Calculated properties

Q: What does rev-vdW-DF2//r²SCAN+rVV10 give for the removal of one surface atom as SiH3(g) on Si(111), each top Si atom capped by one H, after adsorption of 5.2 H nm⁻² (A = 1.15 nm² per surface cell) (remark: not checked against measurements; a rebuilt layer, which a real surface needn't reach; an upper bound)?
A: The removal energy (at the easiest site found, with any ligands taken from the surface) is 3.08 eV.

Q: What does r²SCAN+rVV10 give for the removal of one surface atom as Cu(g) on initially bare Cu(100), after adsorbing 11.8 Cl per nm² (1.01 nm² cell) (remark: not checked against measurements; a rebuilt layer, which a real surface needn't reach; an upper bound)?
A: The removal energy (at the easiest site found, with any ligands taken from the surface) is 4.83 eV.